formula & case & method & remark & result \\
\hline
reaction MoO2(acac)2* + O* → MoO2(acac)* + CH3C(O)2CHC(CH3)O* on Mo(110) & acac: acetylacetonate & optB88-vdW//rev-vdW-DF2 & this method puts whole depositions too far uphill & surface reaction energy ΔE, each adsorbate in its own cell 0.06 eV \\
amorphous Si3N4 with 4.3×10¹⁴ cm⁻² NH2 and 4.3×10¹⁴ cm⁻² NH & reaction Ru(dmbd)(CO)3 → Ru(dmbd)(CO)2* + CO (Ru(dmbd)(CO)3 = tricarbonyl(2,3-dimethylbutadiene)ruthenium), A = 1.16 nm² per cell & r2SCAN+rVV10 & not checked against measurements; its edge-sharing tetrahedra may be unusually reactive; one patch of a glass that a learned potential made; the slab has a lower form & final-state energy with products adsorbed, relative to reactants at infinite separation 0.04 eV; overall reaction energy, separated reactants to separated products 0.20 eV; by-product desorption energy 0.16 eV \\
amorphous HfO2 with 6.7 OH per nm² & reaction Hf(NMe2)4 → HfC8H24N4(H)* (in which the surface's O-H bond parts, with what it took from the surface in brackets; Hf(NMe2)4 = tetrakis(dimethylamido)hafnium) at a full inhibitor layer of butylphosphonic acid (bound by BuPO3H2 + OH* → PC4H10O3* + H2O; 3.3 per nm²), less one molecule per cell,, 1.19 nm² cell & HSE06-D3(BJ)//r2SCAN+rVV10 & not checked against measurements; one patch of a glass that a learned potential made & final-state energy with products adsorbed, relative to reactants at infinite separation -1.65 eV \\
decomposition of surface-bound CH3CHC(O)CHCHCHC to surface-bound CH2CHC(O)CHCHCHC and hydrogen adatom on Rh(111) & - & rev-vdW-DF2 & not checked against measurements & surface reaction energy ΔE, each adsorbate in its own cell -0.17 eV \\
RhF6_ad → RhF5_ad + F_ad on RhSi(011) (MnP-type, Si-terminated, axes b < a < c) & - & rev-vdW-DF2 & this method puts whole depositions too far uphill & surface reaction energy ΔE, each adsorbate in its own cell -2.76 eV \\
Ru (0001), bare & reaction HfCl4 → HfCl3* + Cl* at a full inhibitor layer of diethyl sulfide (bound by Et2S → C2H5S* + C2H5*; 2.5 per nm²), less one molecule per cell,, A = 1.57 nm² per cell & rev-vdW-DF2//r2SCAN+rVV10 & not checked against measurements & final-state energy with products adsorbed, relative to reactants at infinite separation -2.53 eV \\
SiHF2* dissociation to SiHF* and F* on Mo/Si-terminated t-MoSi2(110) & - & RPBE//rev-vdW-DF2 & not checked against measurements & surface reaction energy ΔE, each adsorbate in its own cell 0.37 eV \\
Al2O3 with an amorphous structure & reaction Al-O + CH3OH → Al-OCH3 + H-O of one molecule with one Al-O bond, attack at the Al of one AlO4 unit, on a typical 1.81 Å bond whose leaving O is shared by 4 Al at 105°, 106° and 109° to it & PBE0-D3(BJ) on r2SCAN+rVV10 geometries & the same calculation in r2SCAN+rVV10 missed its lab check on reaction energies; a learned potential made the glass; other bonds change too; the search is unsure in glasses with a metal; includes a lasting rearrangement of the glass & ΔE_rxn (vs. free molecule + empty glass, negative = favourable) 4.07 eV \\
amorphous SiO2 film surface with an areal OH density of 4.1/nm² & reaction O-H* + Si(nPr)(OMe)3 → O-Si(nPr)(OMe)2* + MeOH (Si(nPr)(OMe)3 = trimethoxy(propyl)silane), A = 1.45 nm² per cell & r2SCAN+rVV10 & not checked against measurements; one patch of a glass that a learned potential made; the slab has a lower form & final-state energy with products adsorbed, relative to reactants at infinite separation -1.30 eV; overall reaction energy, separated reactants to separated products -0.90 eV; by-product desorption energy 0.40 eV \\
surface reaction Co(CH2CHCH2)(CO)(ads) → Co(CO)(ads) + CH2CHCH2(ads) on Co/Si-terminated CoSi(100) with preadsorbed Si at a coverage of 12.8 nm⁻² & in-plane cell area 1.17 nm² & rev-vdW-DF2 & this method puts whole depositions too far uphill; the surface itself rearranges & surface reaction energy ΔE, each adsorbate in its own cell -0.74 eV \\
bare CoSi2(111), ending in a Si-Co-Si trilayer & reaction HfCl4 → HfCl3* + Cl*, 1.10 nm² cell & optB88-vdW//r2SCAN+rVV10 & not checked against measurements & final-state energy with products adsorbed, relative to reactants at infinite separation -0.97 eV \\
splitting of adsorbed SiH2N(C(CH3)(NCH3))(CH3) into surface-bound SiH2 and N,N'-dimethylacetamidinate fragments on the CsCl-type RuSi(110) face terminated by both ruthenium and silicon & Me-amd: N,N'-dimethylacetamidinate & optB88-vdW//rev-vdW-DF2 & not checked against measurements & surface reaction energy ΔE, each adsorbate in its own cell 0.40 eV \\
the reaction CHCHCH2O* → CCHCH2O* + H* on Co(0001) & - & rev-vdW-DF2 & not checked against measurements & surface reaction energy ΔE, each adsorbate in its own cell -0.29 eV \\
transfer of the CH3N(CH3)CH2C(CH3)O ligand from adsorbed Cu(CH3N(CH3)CH2C(CH3)O) to the Cu(111) surface, giving Cu* and CH3N(CH3)CH2C(CH3)O* & - & optB88-vdW//rev-vdW-DF2 & this method puts whole depositions too far uphill & surface reaction energy ΔE, each adsorbate in its own cell 0.61 eV \\
amorphous Si2N2O surface terminated with 1.7 NH2, 3.4 OH and 3.4 NH groups per nm² & reaction O-H* + HfCl4 → O-HfCl3* + HCl, A = 1.18 nm² per cell & optB88-vdW//r2SCAN+rVV10 & not checked against measurements; its edge-sharing tetrahedra may be unusually reactive; one patch of a glass that a learned potential made; the adsorbed by-product has given its proton to another atom; the slab has a lower form & final-state energy with products adsorbed, relative to reactants at infinite separation -1.16 eV; by-product desorption energy 0.71 eV \\
fully OH-covered 4H-SiC(0001) with one OH on each top Si site & reaction O-H* + MoO2Cl2 → O-MoO2Cl* + HCl, A = 0.98 nm² per cell & r2SCAN+rVV10 & not checked against measurements; on the hexagonally stacked one of this polytype's two terraces & final-state energy with products adsorbed, relative to reactants at infinite separation -0.66 eV; overall reaction energy, separated reactants to separated products -0.32 eV; by-product desorption energy 0.34 eV \\
*SiF3CH3 → *SiF2CH3 + *F on NiSi2(111) (Si-terminated) & - & optB88-vdW//rev-vdW-DF2 & not checked against measurements & surface reaction energy ΔE, each adsorbate in its own cell -0.41 eV \\
clean (110)-oriented InAs surface & reaction P (adatom) + As (top layer) → P (top layer) + As (adatom) (an adatom's exchange into the top layer), A = 1.57 nm² per surface cell & rev-vdW-DF2//r2SCAN+rVV10 & not checked against measurements & energy change of the reaction -0.11 eV \\
W (110), bare & reaction AlMe2(OiPr) → AlMe(OiPr)* + Me* (AlMe2(OiPr) = isopropoxodimethylaluminium) at a full inhibitor layer of acetic acid (bound by AcOH → C2H3O2* + ½ H2; 7.4 per nm²), less one molecule per cell,, A = 1.48 nm² per cell & rev-vdW-DF2//r2SCAN+rVV10 & not checked against measurements; the inhibitors move aside, over an unknown barrier & final-state energy with products adsorbed, relative to reactants at infinite separation -0.42 eV \\
bare Al(111) facet & reaction Cl* + SiMe3* → SiMe3Cl (ligand's removal by a reducing agent's fragment; following SiMe3Cl → SiMe3* + Cl*; the grafted Si is bonded to one Al of the surface), A = 1.10 nm² per surface cell & r2SCAN+rVV10 & not checked against measurements & ΔE to the non-interacting products (reaction energy) 0.49 eV; energy change of reaction up to the adsorbed products 0.17 eV; product desorption energy 0.32 eV \\
amorphous SiOₓ with x = 1.5 (modelled as Si44O66) & reaction Si-Si + NH3 → Si-NH2 + H-Si of one molecule with one Si-Si bond, mean over 3 typical bonds & PBE0-D3(BJ) on r2SCAN+rVV10 geometries & the same calculation in r2SCAN+rVV10 missed its lab check on reaction energies; the glass is a bond-switching model; many such bonds gave no path & ΔE_rxn (vs. free molecule + empty glass, negative = favourable) 0.52 eV \\
clean C54-TiSi2(001) & reaction MoO2Cl2 → MoO2Cl* + Cl* at a full inhibitor layer of aniline (bound by aniline → C6H6N* + H*; 4.5 per nm²), A = 1.57 nm² per cell & r2SCAN+rVV10 & not checked against measurements; other bonds change too; the slab has a lower form & final-state energy with products adsorbed, relative to reactants at infinite separation -1.03 eV \\
decomposition of adsorbed Ir(acac)(CO) to adsorbed Ir(CO) and adsorbed acetylacetonate on the (111) surface of iridium & acac: acetylacetonate & optB88-vdW//rev-vdW-DF2 & this method puts whole depositions too far uphill & surface reaction energy ΔE, each adsorbate in its own cell 0.47 eV \\
the reaction Ni(CH3CH(CH3)NCHCHNC(CH3)CH3)(iPr-dad)* → Ni(iPr-dad)* + CH3CH(CH3)NCHCHNC(CH3)CH3* on Ni/Si-terminated NiSi(111) & iPr-dad: 1,4-diisopropyl-1,4-diazabutadiene & r2SCAN+rVV10//rev-vdW-DF2 & this method puts whole depositions too far uphill; the surface itself rearranges & surface reaction energy ΔE, each adsorbate in its own cell -1.90 eV \\
bare TiN(100) surface & reaction Mo(MeCp)(CO)2(NO) → O* + C8H7MoNO2* (Mo(MeCp)(CO)2(NO) = dicarbonyl(methylcyclopentadienyl)(nitrosyl)molybdenum) at a full inhibitor layer of butanethiol (bound by BuSH → C4H9S* + ½ H2; 5.6 per nm²), less one molecule per cell,, A = 1.78 nm² per cell & optB88-vdW//r2SCAN+rVV10 & not checked against measurements; the reference layer relaxed to a lower form & final-state energy with products adsorbed, relative to reactants at infinite separation -0.03 eV \\
*AlH2Cl → *AlHCl + *H on RuAl(100) (Al-terminated) & - & RPBE//rev-vdW-DF2 & this method puts whole depositions too far uphill & surface reaction energy ΔE, each adsorbate in its own cell 0.54 eV \\